Ta4CoAl3 (Cm) was studied in DFT (r2SCAN), where its cell volume per atom equals 16 Å3/atom.